Simulation summary

* HfF₄(100) with an extra HfF₄ formula unit, reaction HfI2* + F* + SiI4(g) → HfI3* + SiFI3(g) at the added Hf atom (originally bonded to 6 F), simulation cell with a 1.52 nm² cross-section parallel to the surface: ωB97M-V//r2SCAN+rVV10 (remark: not checked against measurements) reaction energy of ligand uptake -0.12 eV
* monolayer puckered SnS (free-standing) containing Se_S: dielectric-dependent range-separated hybrid r2SCAN (remark: the defect holds the carrier little better than the perfect sheet does; an unsure charge correction; such values missed their lab check) E(0/2-) - E_VBM 2.88 eV, E_CBM - E(0/2-) 0.20 eV, vacuum-referenced (0/-2) charge transition level -2.79 eV, E(2+/0) - E_VBM 0.30 eV, E_CBM - E(2+/0) 2.78 eV, vacuum-referenced (+2/0) charge transition level -5.37 eV